Calculated properties

amorphous InGaZnO4, O atom (bonded to 1 In, 1 Ga and 2 Zn; 3.21 Å from the defect) at interstitial H (charge -1; as H on metal; nearest metals In at 1.8 Å, In at 2.2 Å, Zn at 2.4 Å, Ga at 3.1 Å and Ga at 3.3 Å) / r2SCAN (remark: such values missed their lab check; a learned potential made the glass; usually not the lowest form at this charge; includes a lasting rearrangement of the glass; the sign means little, as η is near 1) / C_Q(¹⁷O) -1.09 MHz / asymmetry parameter η of the electric field gradient tensor 0.93
fluorinated monoclinic HfO2(-111), with 18.3 F per nm², surface Hf atom (bonded to 4 F and 4 O; 2.2 Å below the adsorbate-free surface's top heavy atom) beside intact adsorbed MeSH, coverage 0.76 per nm² / HSE06 ΔSCF on r²SCAN+rVV10 geometries (remark: its lab check passed, but had no case like this; the surface is metastable, as it has a lower form; a bond of the surface opens; less sure for a transition metal in a compound) / hafnium 4f7/2 core-electron binding energy shift (ΔCEBE) from the same level in the substrate 1.00 eV
clean Pd(111) surface, Cl atom (in Cl3Si; bonded to Si; one of 2 alike) of reacted SiHCl3 (split into Cl3Si (on Pd) and H (on Pd)), adsorbed at an areal density of 0.95/nm² / PBEsol ΔSCF on r²SCAN+rVV10 geometries (remark: not checked against measurements; other products may be lower) / ΔBE(Cl 2p3/2) vs. Cl bonded to Si in SiHCl3(g) (adsorbate-free surface work function Φ added) -2.94 eV
bare α-Al2O3(0001), reaction SiH2(NHtBu)2 → SiH2(NHtBu)* + NHtBu* (dissociative adsorption), simulation cell of area 1.37 nm² / rev-vdW-DF2//r²SCAN+rVV10 (remark: not checked against measurements) / reaction energy from the separated reactants to the product, at the best site found -2.78 eV
platinum dialuminide (No. 225), fluorite structure, [100] tension superimposed on a constant hydrostatic tension of 2 GPa, other stress components relaxed, stress and strain relative to the hydrostatic state / RPBE (remark: past the first instability in r2SCAN) / true stress in tension at 55% strain 30.0 GPa / true stress in tension at 57.5% strain 29.6 GPa / true stress in tension at 60% strain 29.1 GPa
zirconium(III) nitride (No. 225), randomly distributed substitutional W on Zr sites, defect-to-lattice-site ratio 12.0:100, corresponding to 24% of the zirconium positions / PBEsol / root-mean-square displacement of atoms from their ideal lattice positions 0.11 Å / largest principal strain against the perfect crystal at equal volume, in any cell, uncertain by up to 2 points 0.4 %
amorphous ZrO2 film on amorphous SiO2, O atom (bonded to 1 Si at 1.63 Å and 2 Zr at 2.12 to 2.19 Å; 5.0 Å from the defect's centre; 0.1 Å into the amorphous ZrO2 from the interface) at an O vacancy (charge 0; 2.8 Å into the amorphous ZrO2 from the interface) in a stack / PBEsol ΔSCF on HSE06 geometries (remark: atoms' shifts narrowly missed their lab check; one small model of the interface; includes a wider rearrangement of the stack; atoms move off their sites) / E_B − ⟨E_B⟩ for O 1s (average taken inside the amorphous ZrO2 without the defect) 0.78 eV / initial-state component of the O 1s binding-energy shift, referenced to the average peak position inside the pristine a-ZrO2 0.27 eV / core-hole relaxation contribution to the O 1s chemical shift vs. the defect-free a-ZrO2 interior average 0.51 eV
CdTe (F-43m) with Li on 1.56% of the Cd sites (2.3×10²⁰ cm⁻³), periodic array of neutral dopants, at the undoped r2SCAN+rVV10 lattice, no spin-orbit coupling / LAK on r²SCAN geometries (remark: not checked against measurements) / VBM shift upon doping, with host-core alignment 0.019 eV / spectral weight P_Km(k) of the valence band edge state 98 % / fraction of the valence band edge state on lithium 0.1 % / host-core-aligned shift of the conduction band minimum (CBM) with doping 0.041 eV / retained spectral weight at the conduction band minimum (CBM) 99 % / proportion of the CBM wavefunction residing on Li 0.1 %